First-principles data

Crystal, Case, Functional, Remark, "Incorporation energy of ½F₂ into the O vacancy (initial charge 0, final charge +1, Fermi energy at the CBM, negative if exothermic) [eV]", "Incorporation energy of ½F₂ into the O vacancy (initial charge +2, final charge +1, Fermi energy at the CBM, negative if exothermic) [eV]"
fluorine substituting for oxygen in amorphous InGaZnO₄ with a low density of 4.75 g/cm³, "parent site O, CN = 3: Ga (1.82 Å), In (2.15 Å), In (2.16 Å)", r2SCAN meta-GGA, a learned potential made the glass; not checked against measurements; one site in one model, -4.47, -4.68